- trigonal ordered Hf0.5Ti0.5SnS4 (space group #156): DFT-LDA (remark: doubtful) conduction-band effective mass 1.08 m₀